DFT results

[r²SCAN] 4H-silicon carbide, antisite carbon on the silicon sublattice next to a hydrogen interstitial, 4H polytype, charge -1, Cs symmetry, local vibrational mode: the 2nd highest of 3, a bend or wag of H across its bond to C: share of the mode's kinetic energy (on the defect's H) = 0.93, share of the mode's kinetic energy (on a C 1.63 Å from the defect's C, the higher in share of 2 such) = 0.03, share of the mode's kinetic energy (on a C 1.63 Å from the defect's C, the lower in share of 2 such) = 0.02, angle of the motion from the c axis (for the defect's H) = 87 degrees
[r²SCAN] α-aluminum oxide, nitrogen interstitial, charge -1, C1 symmetry, local vibrational mode: the 2nd highest of 2 (remark: may lie within the host's longitudinal optical band): share of the mode's kinetic energy (on the defect's N) = 0.58, share of the mode's kinetic energy (on an Al 1.84 Å from the defect's N) = 0.11, share of the mode's kinetic energy (on an Al 1.89 Å from the defect's N) = 0.04, angle of the motion from the c axis (for the defect's N) = 49 degrees
[r²SCAN] α-quartz silica (P3221, no. 154), carbon replacing silicon next to nitrogen replacing oxygen, charge -1, C1 symmetry, local vibrational mode: the highest of 4, shared by the defect's C and N (remark: the structure may be metastable in r2SCAN): share of the mode's kinetic energy (on the defect's N) = 0.60, share of the mode's kinetic energy (on the defect's C) = 0.29, angle of the motion from the c axis (for the defect's N) = 48 degrees
[r²SCAN] beta-silicon nitride, boron replacing silicon next to antisite silicon on the nitrogen sublattice, charge +2, C1 symmetry, local vibrational mode: the highest of 2, mainly a stretch of N-B: share of the mode's kinetic energy (on the defect's B) = 0.57, share of the mode's kinetic energy (on an N 1.44 Å from the defect's B) = 0.29, share of the mode's kinetic energy (on an N 1.47 Å from the defect's B) = 0.06, angle of the motion from the c axis (for the defect's B) = 71 degrees
[r²SCAN] m-hafnia, carbon replacing oxygen next to strontium replacing hafnium, charge +2, at a 3-fold site of O, C1 symmetry, local vibrational mode: the highest of 3, mainly a stretch of O-C: share of the mode's kinetic energy (on the defect's C) = 0.63, share of the mode's kinetic energy (on an O 1.30 Å from the defect's C) = 0.33, share of the mode's kinetic energy (on an O 1.35 Å from the defect's C) = 0.04
[r²SCAN] diamond cubic silicon (Fd-3m, no. 227), boron on a lattice site next to tellurium on a lattice site, charge 0, Cs but nearly C3v symmetry, local vibrational mode: the highest of 2: share of the mode's kinetic energy (on the defect's B) = 0.79, share of the mode's kinetic energy (on a Si 2.07 Å from the defect's B, the higher in share of 2 such) = 0.10, share of the mode's kinetic energy (on a Si 2.07 Å from the defect's B, the lower in share of 2 such) = 0.10, angle of the motion from a ⟨110⟩ direction (for the defect's B) = 1 degrees